DFT results

We ran HSE06 on W on Hf's site next to Y on Hf's site in monoclinic HfO2 (P21/c) and found that its defect magnetic moment μ in the q = +1 state is 0 Bohr magnetons, its defect magnetic moment μ in the q = 0 state is 1 Bohr magnetons, its defect magnetic moment μ in the q = -1 state is 2 Bohr magnetons and its defect magnetic moment μ in the q = -2 state is 3 Bohr magnetons.